amorphous In-Zn oxide (In:Zn = 2:1), O atom (bonded to 3 In and 1 Zn; 2.74 Å from the defect) at an O vacancy holding one H (charge -1; as H on metal; the missing O was bonded to 3 In; nearest metals In at 2.0 Å, In at 2.0 Å, In at 2.2 Å, In at 3.3 Å and In at 3.8 Å) by HSE06 on r²SCAN geometries (remark: such values missed their lab check; a learned potential made the glass; the structure isn't a minimum in HSE06; it may ionize in a larger cell; metals trap two of the electrons, and in HSE06 such forms are almost never as stable as charge +1; includes a lasting rearrangement of the glass) -> quadrupole coupling C_Q of ¹⁷O 2.94 MHz
wz-AlN with a cation-site B concentration of 8.33%, film orientation (0001), +2% biaxial strain, Al44B4N48 simulation cell, one quasi-random structure by r²SCAN+rVV10 -> density 3.216 g/cm³, effective polar phonon frequency (perpendicular to c) 630 cm-1, effective polar phonon frequency (along c) 599 cm-1
gaseous As(NMe2)2, name: bis(dimethylamido)arsenic by binary-encounter-Bethe (BEB) theory on Hartree-Fock orbitals with an ωB97M-V threshold (remark: not checked against measurements) -> peak total electron-impact ionization cross section 19.3 Å², electron energy at the peak of the ionization cross section 72 eV
an adlayer of SiCl on Mo(110), 1.12 nm² cell by optB88-vdW//rev-vdW-DF2 -> mean formation energy per adsorbate (3.6 per nm², against SiH4(g), HCl(g) and H2(g)) -2.47 eV, mean formation energy per adsorbate (5.3 per nm², against SiH4(g), HCl(g) and H2(g)) -2.42 eV, mean formation energy per adsorbate (7.1 per nm², against SiH4(g), HCl(g) and H2(g)) -2.40 eV, mean formation energy per adsorbate (8.9 per nm², against SiH4(g), HCl(g) and H2(g)) -2.17 eV, mean formation energy per adsorbate (10.7 per nm², against SiH4(g), HCl(g) and H2(g)) -2.01 eV
aminated m-HfO2(001) (3.8 μ-NH2 and 3.8 μ-OH per nm²), aniline adsorbed, 1.06 nm² periodic slab model by HSE06-D3(BJ)//r²SCAN+rVV10 (remark: not checked against measurements; the slab has a lower form) -> molecular adsorption energy (negative if bound) -1.09 eV
single V atom on freestanding pristine graphene by rev-vdW-DF2 on r²SCAN+rVV10 geometries (remark: not checked against measurements; assumes that the spin changes freely) -> barrier to pass through the sheet from where it lands 6.17 eV
wurtzite GaN co-doped with Zn (4.17% of cation sites) and Zr (4.17% of cation sites), zero pressure, one Ga44Zn2Zr2N48 SQS by HSE06 hybrid DFT (remark: not checked against measurements) -> lattice constant a 3.207 Å, lattice constant c 5.193 Å
SiF2(ads) → SiF(ads) + F(ads) on Si-terminated NiSi2(111) by rev-vdW-DF2 (remark: not checked against measurements) -> reaction energy (each species adsorbed separately) -0.02 eV
β-phase Ga2O3 (C2/m) doped on Ga sites to Ti/(Ti + Ga) = 2.5 at.% (9.5×10²⁰ Ti atoms/cm³), dopants: neutral and periodic, site neighbors: 6 O, lattice: undoped r2SCAN, SOC: off by LAK on r²SCAN geometries (remark: the same calculation in HSE06 missed its lab check; dopant states pin the Fermi level, so the carrier count is an estimate) -> computed change in the band gap on doping (between the host-like band edges) 0.081 eV
beta-Ga2O3 (C2/m) containing 1.6×10²¹ hydrogen atoms per cubic centimeter in place of 2.78% of its oxygen atoms, charge-neutral periodic doping, site bonded to 3 gallium atoms (1 tetrahedral), cell fixed to the undoped r2SCAN lattice, dopant site symmetry m, no spin-orbit interaction by LAK on r²SCAN geometries (remark: not checked against measurements; another form is close in energy, and other methods may prefer it) -> number of free electrons per dopant 1
γ-Nb4N3 (space group I4/mmm, No. 139), geometry optimized at the r²SCAN level by DFT (PBEsol) -> product ρλ of resistivity and mean free path (constant mean free path, along a) 9.48 ×10⁻¹⁶ Ω m², product ρλ of resistivity and mean free path (constant mean free path, along c) 12.5 ×10⁻¹⁶ Ω m², product ρλ of resistivity and mean free path (constant mean free path, from the conductivity's mean over directions) 10.3 ×10⁻¹⁶ Ω m²
Ga2O3 in the amorphous phase, Ga atom (neighbours O at 1.83, 1.83 and 1.87 Å; nearest metal Ga at 2.82 Å; 2.0 Å from the defect) with the most spin in its sphere at an O vacancy holding one H (charge 0; as H on metal; the missing O was bonded to 3 Ga; nearest metals Ga at 1.7 Å, Ga at 2.0 Å, Ga at 2.2 Å, Ga at 3.0 Å and Ga at 3.4 Å) by HSE06 on r²SCAN geometries (remark: a learned potential made the glass; this form is never the stable one in HSE06) -> net s spin on the atom (in its PAW sphere) 0.075 electrons, net p spin on the atom (in its PAW sphere) 0.080 electrons, net d spin on the atom (in its PAW sphere) 0.017 electrons
Os (space group P63/mmc), I2 stacking fault on (0001), under 2% compressive biaxial strain in the plane by LDA on r²SCAN geometries (remark: not checked against measurements) -> fault energy 685 mJ/m²
low-density amorphous structure of InGaZnO4 at 4.75 grams per cubic centimetre, O atom (bonded to 1 In and 2 Ga; 2.83 Å from the defect) at an O vacancy (charge 0; the missing O was bonded to 3 In and 1 Ga; nearest metals In at 2.0 Å, Ga at 2.0 Å, In at 2.2 Å, In at 2.5 Å and Zn at 3.5 Å) by LAK on r²SCAN geometries (remark: such values missed their lab check; a learned potential made the glass) -> quadrupole coupling C_Q of ¹⁷O 3.97 MHz
bare C54-TiSi2(001), surface Ti atom (bonded to 8 Si, and to F of the adsorbate; 0.1 Å above the adsorbate-free surface's top heavy atom) beside reacted WF6 (split into F4W (on Si and Ti), F (on Si and Ti) and F (on Ti)), coverage 0.64 per nm² by r²SCAN ΔSCF on r²SCAN+rVV10 geometries (remark: its lab check passed, but had no case like this; the thin slab distorts; the surface is metastable, as it has a lower form; its calibration, in a metal, may not carry over; other products may be lower) -> core-level Ti 2p3/2 binding energy (from the Fermi level, calibrated to one measured line) 454.16 eV
a single Co adatom on Cu(100) with a quarter monolayer of I by r²SCAN+rVV10 (remark: the added element's arrangement is assumed) -> distance to the nearest Cu atom (at the easiest hop's saddle) 2.37 Å, height above the clean surface's outermost atom (at the easiest hop's saddle) -0.16 Å, Bader charge (at the easiest hop's saddle) 0.42 e, magnitude of its Hirshfeld spin moment (at the easiest hop's saddle) 2.00 μB